First-principles data

Pd2AgGa in No. 123 was studied in r2SCAN+rVV10, where its resistivity times mean free path, ρλ (in the basal plane) equals 12.20 10⁻¹⁶ Ω m² and its resistivity times mean free path, ρλ (along c) equals 9.507 10⁻¹⁶ Ω m². Ti2BTe in No. 166 (on the lattice of Hf2BTe) was studied in PBEsol, where its resistivity times mean free path, ρλ (in the basal plane) equals 10.24 10⁻¹⁶ Ω m² and its resistivity times mean free path, ρλ (along c) equals 53.67 10⁻¹⁶ Ω m². Within LAK, silver (-1.5% biaxial strain in the (111) plane) is found to have a resistivity times mean free path, ρλ (in the basal plane) of 8.900 10⁻¹⁶ Ω m², a resistivity times mean free path, ρλ (along c) of 9.224 10⁻¹⁶ Ω m² and a mean in-plane stress, positive in tension of -2.283 GPa. TiZr3 in No. 123 (on the lattice of TiTa3) was studied in PBEsol, where its resistivity times mean free path, ρλ (in the basal plane) equals 6.116 10⁻¹⁶ Ω m² and its resistivity times mean free path, ρλ (along c) equals 5.723 10⁻¹⁶ Ω m². Within PBEsol, MgCdZn2 in I4/mmm (on the lattice of MgAuZn2) is found to have a resistivity times mean free path, ρλ (in the basal plane) of 8.061 10⁻¹⁶ Ω m² and a resistivity times mean free path, ρλ (along c) of 7.478 10⁻¹⁶ Ω m². Within PBEsol, CaScCu2Ga2 in P-3m1 is found to have a resistivity times mean free path, ρλ (in the basal plane) of 13.90 10⁻¹⁶ Ω m², a resistivity times mean free path, ρλ (along c) of 17.34 10⁻¹⁶ Ω m², a Poisson's ratio (Hill average) of 0.231, a longitudinal speed of sound in a polycrystal of 5.003 km/s, a transverse speed of sound in a polycrystal of 2.958 km/s and an elastic Debye temperature of 372.3 K. MgLaPd2Al in No. 119 was studied in PBEsol, where its resistivity times mean free path, ρλ (in the basal plane) equals 10.88 10⁻¹⁶ Ω m², its resistivity times mean free path, ρλ (along c) equals 19.39 10⁻¹⁶ Ω m², its Poisson's ratio (Hill average) equals 0.392, its longitudinal speed of sound in a polycrystal equals 4.222 km/s, its transverse speed of sound in a polycrystal equals 1.777 km/s and its elastic Debye temperature equals 220.2 K. ZnGa3 in P-6m2 (on the lattice of ZnAl3) was studied in PBEsol, where its resistivity times mean free path, ρλ (in the basal plane) equals 5.139 10⁻¹⁶ Ω m² and its resistivity times mean free path, ρλ (along c) equals 6.760 10⁻¹⁶ Ω m². BaLaGa2Ge2 in No. 164 was studied in PBEsol, where its resistivity times mean free path, ρλ (in the basal plane) equals 20.07 10⁻¹⁶ Ω m², its resistivity times mean free path, ρλ (along c) equals 23.82 10⁻¹⁶ Ω m², its Poisson's ratio (Hill average) equals 0.195, its longitudinal speed of sound in a polycrystal equals 4.291 km/s, its transverse speed of sound in a polycrystal equals 2.642 km/s and its elastic Debye temperature equals 297.7 K. WRuAl2 in No. 139 (on the lattice of WRuNi2) was studied in r2SCAN, where its resistivity times mean free path, ρλ (in the basal plane) equals 6.111 10⁻¹⁶ Ω m² and its resistivity times mean free path, ρλ (along c) equals 6.944 10⁻¹⁶ Ω m². Within WC, platinum (+2% uniaxial strain along [001]) is found to have a resistivity times mean free path, ρλ (in the basal plane) of 3.479 10⁻¹⁶ Ω m², a resistivity times mean free path, ρλ (along c) of 3.555 10⁻¹⁶ Ω m², an energy relative to the unstrained cell of 2.713 meV/atom and a uniaxial stress, positive in tension of 2.416 GPa. Within PBEsol, LuCuGe in No. 186 is found to have a resistivity times mean free path, ρλ (in the basal plane) of 39.24 10⁻¹⁶ Ω m², a resistivity times mean free path, ρλ (along c) of 102.1 10⁻¹⁶ Ω m², a Poisson's ratio (Hill average) of 0.230, a longitudinal speed of sound in a polycrystal of 4.487 km/s, a transverse speed of sound in a polycrystal of 2.658 km/s and an elastic Debye temperature of 339.5 K. Within BEEF-vdW, Mo2Ru in I4/mmm (on the lattice of Ta2Ru) is found to have a resistivity times mean free path, ρλ (in the basal plane) of 5.021 10⁻¹⁶ Ω m². Within PBEsol, NbNiGe in I4/mmm is found to have a resistivity times mean free path, ρλ (in the basal plane) of 19.26 10⁻¹⁶ Ω m², a resistivity times mean free path, ρλ (along c) of 11.51 10⁻¹⁶ Ω m², a Poisson's ratio (Hill average) of 0.291, a longitudinal speed of sound in a polycrystal of 6.160 km/s, a transverse speed of sound in a polycrystal of 3.343 km/s and an elastic Debye temperature of 460.3 K. Within PBEsol, ScHfNi in P4/nmm is found to have a resistivity times mean free path, ρλ (in the basal plane) of 13.40 10⁻¹⁶ Ω m², a resistivity times mean free path, ρλ (along c) of 14.39 10⁻¹⁶ Ω m², a Poisson's ratio (Hill average) of 0.333, a longitudinal speed of sound in a polycrystal of 4.303 km/s, a transverse speed of sound in a polycrystal of 2.153 km/s and an elastic Debye temperature of 268.8 K. InGaSn2 in P4/mmm was studied in PBEsol, where its resistivity times mean free path, ρλ (in the basal plane) equals 7.023 10⁻¹⁶ Ω m² and its resistivity times mean free path, ρλ (along c) equals 8.065 10⁻¹⁶ Ω m². Within PBEsol, TaNiSi in No. 216 (+1% biaxial strain in the (001) plane) is found to have a resistivity times mean free path, ρλ (in the basal plane) of 9.291 10⁻¹⁶ Ω m², a resistivity times mean free path, ρλ (along c) of 9.162 10⁻¹⁶ Ω m², an energy relative to the unstrained cell of 2.682 meV/atom and a mean in-plane stress, positive in tension of 2.910 GPa. CaNi2Al in No. 166 (on the lattice of CaNi2Ga) was studied in r2SCAN, where its resistivity times mean free path, ρλ (in the basal plane) equals 7.701 10⁻¹⁶ Ω m² and its resistivity times mean free path, ρλ (along c) equals 33.49 10⁻¹⁶ Ω m². Ta2ZnGa3 in No. 166 was studied in PBEsol, where its resistivity times mean free path, ρλ (in the basal plane) equals 19.70 10⁻¹⁶ Ω m², its resistivity times mean free path, ρλ (along c) equals 20.65 10⁻¹⁶ Ω m², its Poisson's ratio (Hill average) equals 0.271, its longitudinal speed of sound in a polycrystal equals 4.931 km/s, its transverse speed of sound in a polycrystal equals 2.764 km/s and its elastic Debye temperature equals 372.6 K. Ba2CuAu in No. 160 (on the lattice of Ba2CuZn) was studied in PBEsol, where its resistivity times mean free path, ρλ (in the basal plane) equals 28.15 10⁻¹⁶ Ω m² and its resistivity times mean free path, ρλ (along c) equals 37.85 10⁻¹⁶ Ω m². LaRuSn3 in No. 107 was studied in PBEsol, where its resistivity times mean free path, ρλ (in the basal plane) equals 28.72 10⁻¹⁶ Ω m², its resistivity times mean free path, ρλ (along c) equals 15.14 10⁻¹⁶ Ω m², its Poisson's ratio (Hill average) equals 0.340, its longitudinal speed of sound in a polycrystal equals 3.982 km/s, its transverse speed of sound in a polycrystal equals 1.960 km/s and its elastic Debye temperature equals 225.6 K. Within PBEsol, TiAu2Zn in No. 139 (on the lattice of TiPd2Zn) is found to have a resistivity times mean free path, ρλ (in the basal plane) of 11.62 10⁻¹⁶ Ω m² and a resistivity times mean free path, ρλ (along c) of 13.18 10⁻¹⁶ Ω m². Within BEEF-vdW, LaPtSb in P3m1 is found to have a resistivity times mean free path, ρλ (in the basal plane) of 39.45 10⁻¹⁶ Ω m² and a resistivity times mean free path, ρλ (along c) of 27.74 10⁻¹⁶ Ω m². AgCu in No. 166 (on the lattice of PtCu) was studied in PBEsol, where its resistivity times mean free path, ρλ (in the basal plane) equals 7.262 10⁻¹⁶ Ω m² and its resistivity times mean free path, ρλ (along c) equals 7.622 10⁻¹⁶ Ω m².